* Cd3ZnBa4O4S4 (Cm): DFT-PBEsol mean nearest-neighbor distance dNN(Cd) 2.124 angstrom, mean nearest-neighbor distance dNN(Zn) 1.885 angstrom
* CdZn3Zr8O2 (P1): DFT-r2SCAN mean nearest-neighbor distance dNN(Cd) 2.559 angstrom
* CdHgV2O6 (P1): rev-vdW-DF2 mean nearest-neighbor distance dNN(Cd) 2.273 angstrom